First-principles data

## InAs (F-43m) at 6.25% Sn occupancy of the In site (1.1×10²¹ Sn atoms per cm³), periodic doping, neutral charge state, lattice vectors held at pristine r2SCAN+rVV10 values, SOC off
LAK on r2SCAN geometries results
remark: not checked against measurements; the mass is rough, as the band is strongly mixed
doped-to-undoped band velocity ratio at the Fermi surface, corrected for supercell band folding: 0.97

## Si2H6* dissociation to SiH3SiH2* + H* over Si-precovered, Si-terminated tetragonal MoSi2(112) (16.9 adatoms/nm²), A = 1.24 nm²
harmonic transition-state theory on r2SCAN+rVV10//rev-vdW-DF2 results
remark: the same calculation in rev-vdW-DF2 missed its lab check on clean surfaces' barriers; the layer has a lower arrangement that the search missed; the surface itself rearranges; counts from the reactant's rearranged layer
log10 of the reactive sticking coefficient at 300 °C: -2.5

## Ni4B3 [Pnma]
rev-vdW-DF2 results
remark: not checked against measurements
harmonic ΔG of formation at 200 °C: -0.299 eV per atom
harmonic ΔG of formation at 300 °C: -0.301 eV per atom
harmonic ΔG of formation at 400 °C: -0.304 eV per atom

## InGaZnO4 (amorphous, quench rate = 3 K/ps), O atom (bonded to 1 In and 2 Zn; to 2 In and 2 Zn without the defect; 3.02 Å from the defect) at interstitial H (charge -1; as H on metal; nearest metals Ga at 1.6 Å, Zn at 2.0 Å, Ga at 2.7 Å, Ga at 2.8 Å and Zn at 3.0 Å)
r²SCAN results
remark: not checked against measurements; a learned potential made the glass; usually not the lowest form at this charge; without the cell's charged background, about 0.2 eV higher per unit of positive charge; with the core hole its sign may differ
initial-state ΔBE(O 1s) vs. the O mean in the defect-free film: -0.43 eV
change in the atom's initial-state O 1s binding energy on introducing the defect: -0.13 eV

## W4 cluster on defective freestanding 1L-MoS2, with 1 of every 16 top-face S atoms missing, lowest-energy isomer identified, without surface reaction
r2SCAN+rVV10 results
remark: this method missed its lab check; each separated part has a vacancy of its own; rests on an intact structure that is metastable against reacting with the surface
energy gain per atom on clustering of isolated adatoms (positive if clustering is favorable): 0.58 eV
adatom detachment energy (one atom, final state an isolated adatom): 1.24 eV
dissociation energy into adsorbed 2-atom and 2-atom clusters: 1.54 eV

## the reaction CCHO* → CCO* + H* on Ir(211)
harmonic transition-state theory on r2SCAN+rVV10//rev-vdW-DF2 results
remark: the same calculation in rev-vdW-DF2 missed its lab check on barriers
log10(k_f/s⁻¹) at 200 °C: 7.0
log10(k_f/s⁻¹) at 300 °C: 8.2
log10(k_f/s⁻¹) at 400 °C: 9.1
log10(k_rev/s⁻¹) at 300 °C, per site at unit coverages: 4.4

## β-Si3N4 [P63/m], vacancy of N next to interstitial H, charge +1, spin 1/2, on the N site with 3 Si at a mean 1.73 Å, about Cs symmetry, nucleus: H with 1 Si at 1.54 Å, part of the defect, 2.18 Å from the atom with the most spin
DD-PBE0 on HSE06 geometries results
remark: this charge is never the stable one
¹H Fermi contact coupling: 57.6 MHz
electron–nuclear dipolar coupling A_dip of ¹H (A∥ = A_iso + 2A_dip): 23.4 MHz
site spin magnetisation (Voronoi-cell integration): 0.210 electrons

## MgO [Fm-3m], Ge on Mg's site, charge +2
r²SCAN results
remark: such values missed their lab check, which had only other elements; the frozen core may make Mg's shifts 10 to 20% too large
Mg 2p core-electron binding energy shift ΔCEBE referenced to defect-free bulk (initial-state model, mean of 9 atoms at a distance of 3.0 Å from the defect centre): 0.81 eV
Mg 2p core-electron binding energy shift ΔCEBE referenced to defect-free bulk (initial-state model, mean of 2 atoms at a distance of 4.3 Å from the defect centre): 0.83 eV

## W [Im-3m], helium interstitial, lowest-energy site, He coordinated by 4 W, relative to He gas
RPBE on rescaled r2SCAN geometries results
remark: not checked against measurements
solution energy without ZPE correction: 6.51 eV
ZPE-corrected solution energy (ZPE from r2SCAN): 6.60 eV

## the intermediate in the aqueous oxidation of the Si-Si bond of SiH(OH)-Si on an edge of a ten-atom cage cut from silicon and capped with H, as on a (100) face (a cluster model of silicon) by peracetic acid, 3 further explicit waters, etchant at 1 mol/L, multistep oxidation; at this point: adduct
ωB97M-V/SMD//B3LYP-D4 results
Wiberg bond order (WBO) of the silicon–silicon bond to the leaving group: 0.95
charge of the central Si in Knizia's intrinsic atomic orbital scheme: 0.64 e
leaving-silicon IAO charge: 0.03 e

## gas-phase protolysis MoOCl4 + HN(CH3)2 → MoO(N(CH3)2)Cl3 + HCl
r2SCAN-D4//ωB97X-D3(BJ) results
remark: the same calculation in ωB97M-V missed its lab check on transition metals' reaction enthalpies
ΔH_rxn at 298 K: -36.6 kJ mol⁻¹

## MoN [Pnma], vacancy-mediated migration of aluminum, Mo-site substitution plus Mo vacancy, b < c < a cell convention
RPBE on r2SCAN geometries results
remark: not checked against measurements; the perfect host can distort, which makes this less sure; a structure wasn't relaxed in its final electronic state; activation energies built on it missed their lab check
diffusion barrier along [010]: 2.73 eV
upper-bound migration barrier for diffusion in the (100) plane: 3.06 eV
upper bound on the migration barrier for three-dimensional diffusion: 3.30 eV
maximum saddle-point energy of the dopant-moving jumps, with the lowest dopant–vacancy pair as zero: 1.56 eV

## gaseous Rh(NO), name: nitrosylrhodium
ωB97M-V without VV10//ωB97X-D3(BJ) results
remark: not checked against measurements
static isotropic electronic polarizability α_iso: 7.01 Å^3

## amorphous In-Ga-Zn oxide (In:Ga:Zn = 2:3:1), O atom (bonded to 1 In and 2 Ga; 3.67 Å from the defect) at interstitial H (charge -1; as a hydroxyl; nearest metals Ga at 2.4 Å, In at 2.6 Å, Ga at 2.6 Å, In at 3.0 Å and Zn at 3.1 Å)
r²SCAN results
remark: not checked against measurements; a learned potential made the glass; metals trap two of the electrons, and in HSE06 such forms are almost never as stable as charge +1; without the cell's charged background, about 0.2 eV higher per unit of positive charge; with the core hole its sign may differ
initial-state ΔBE(O 1s) vs. the O mean in the defect-free film: 0.02 eV
change in the atom's initial-state O 1s binding energy on introducing the defect: -0.55 eV

## the reaction Al(C2H5)3Cl* → Al(C2H5)2Cl* + C2H5* on Al-terminated θ-CuAl2(001)
r2SCAN+rVV10//rev-vdW-DF2 results
remark: the same calculation in rev-vdW-DF2 missed its lab check
activation barrier relative to the adsorbed reactant: 0.41 eV

## gas-phase ion-pair formation e⁻ + c-C4H7F → C4H6F⁺ (SMILES F[C]1CCC1) + H⁻ + e⁻, parent molecule: fluorocyclobutane
PBE0-D3(BJ)//ωB97X-D3(BJ) results
remark: not checked against measurements
reaction threshold energy from thermochemistry at 0 K: 10.55 eV

## Zn in place of one Co atom 3.0 Å below the Co/Si-terminated CoSi(100) surface
rev-vdW-DF2 results
remark: this method missed its lab check on pure metals; the clean slab may be magnetic
substitution energy of Zn for Co relative to solid Zn and ferromagnetic bulk Co: 1.73 eV

## 4H-SiC(0001) with 1 ML of OH (one atop each surface Si), reaction O-H* + Ru(EtCp)2 → O-Ru(EtCp)* + EtCpH (Ru(EtCp)2 = bis(ethylcyclopentadienyl)ruthenium), supercell area of 0.98 nm²
HSE06-D3(BJ)//r2SCAN+rVV10 results
remark: not checked against measurements; on the hexagonally stacked one of this polytype's two terraces; the gaseous product is hardly bound there
adsorbed-product state energy with respect to the isolated reactants: 1.99 eV

## an isolated pair of neutral Mg and Pb atoms, lowest electronic state found, relative to the separate atoms
scalar-relativistic Hartree-Fock results
remark: not checked against measurements
pair interaction energy at an interatomic distance of 0.25 Å: 9318.3 eV
pair interaction energy at an interatomic distance of 0.3 Å: 5996.8 eV
pair interaction energy at an interatomic distance of 0.35 Å: 4055.1 eV
pair interaction energy at an interatomic distance of 0.4 Å: 2842.6 eV
pair interaction energy at an interatomic distance of 0.45 Å: 2037.0 eV
pair interaction energy at an interatomic distance of 0.5 Å: 1484.8 eV

## SiO2 on Si0.75Ge0.25(001) pseudomorphic to Si, Si atom (bonded to 1 O at 1.68 Å and 2 Si at 2.37 to 2.41 Å; 1.4 Å from the defect's centre; 0.6 Å into the Si0.75Ge0.25 from the interface) at an O vacancy (charge 0; 0.2 Å into the Si0.75Ge0.25 from the interface) in a stack
PBEsol ΔSCF on HSE06 geometries results
remark: atoms' shifts narrowly missed their lab check; one small model of the interface; the alloy is an ordered stand-in; the frozen core made Si's shifts 12% too large in test molecules
XPS binding-energy shift of Si 2p from the same atom's defect-free value: -0.64 eV
ΔE_B^initial(Si 2p) vs. the same atom without the defect: -0.09 eV
final-state relaxation contribution to the Si 2p BE shift vs. the same atom with no defect: -0.55 eV

## wurtzite GaN [P63mc], Cu on Ga's site, charge +1, spin 3/2, about C3v symmetry, nucleus: Ga with 4 N at 1.93 to 1.98 Å, 3.2 Å from the atom with the most spin, mean of 3 alike
DD-PBE0 on HSE06 geometries results
remark: the isotropic part lacks core polarization
isotropic hf interaction constant a of ⁶⁹Ga: -20.1 MHz
⁶⁹Ga anisotropic hyperfine parameter b (A∥ = a + 2b): 1.27 MHz

## reaction Rh(MeCp)* → Rh* + (MeCp)* on Rh(211)
r2SCAN+rVV10//rev-vdW-DF2 results
remark: this method puts whole depositions too far uphill; the slab's lower magnetic state isn't used
energy of reaction with all species adsorbed separately: 0.14 eV

## vacuum-separated Hf0.5Zr0.5O2 (011) slab containing 8 cation planes and constructed from the non-centrosymmetric orthorhombic structure (space group Pca2_1), P_s along c, interleaved Hf and Zr atomic layers, double-sided H2O adsorption, 1 per side per 37 Å² cell
r2SCAN+rVV10 results
remark: the same calculation in HSE06 missed its lab check; it may have no barrier to the lower form; sensitive to the arrangement of H; only metastable; the k-mesh can miss a band edge
bulk-referenced ionization potential of the positively polarized surface: 5.94 eV
depth of the bulk valence band maximum below the vacuum level of the negative polar face: 7.95 eV

## the gas-phase protolysis IrF6 + HN(CH3)2 → Ir(N(CH3)2)F5 + HF
ωB97X-D3(BJ) results
remark: spin-contaminated
ΔS‡(298 K, 1 bar) relative to separated reactants on the doublet surface: -132.2 J/(mol K)
ZPVE term in the enthalpy barrier for the doublet channel with respect to infinitely separated reactants: -9.3 kJ mol⁻¹